Computed values

We ran HSE06 on a (11$\bar{2}$0)-oriented surface of SnGeSeTe (#160) (film thickness 14.9 Å) (remark: doubtful: the k-points may have missed a band edge, or a crossing of bands) and found that its ionization potential is 4.98 eV.
We ran PBEsol on a (11$\bar{2}$0)-oriented surface of Ga$_2$NP (#156) (film thickness 3.5 Å) and found that its ionization potential is 5.50 eV.
We ran PBE on a (110)-oriented surface of BC$_2$N (#17) (film thickness 5.1 Å) and found that its ionization potential is 5.63 eV.
When MgO (Fm-3m) is measured, the ionisation energy is 6.7 eV (MIES). When a (110)-oriented surface of periclase (magnesia) (film thickness 8.9 Å) is calculated with LDA, the ionization potential is 4.61 eV.
We ran LDA on a (0001) film of silicon nitride (approximately 7 Å thick, with As on the outermost N sites) and found that its ionization potential is 5.35 eV.
Measurements on ZnTe (cubic) find an ionisation energy of 5.76 eV (298 K, photoelectric threshold). When a (10$\bar{1}$0)-oriented surface of wurtzite zinc telluride (#186) (film thickness 11.1 Å) is calculated with HSE06@PBE, the ionization potential is 5.62 eV.
We ran PBE+D3(BJ) on a sheet of ZrHfSe$_4$ (#12) (number of layers: 3) and found that its ionization potential is 5.45 eV.
We ran WC on a (001)-oriented surface of rocksalt calcium telluride (film thickness 18.9 Å) and found that its ionization potential is 4.50 eV.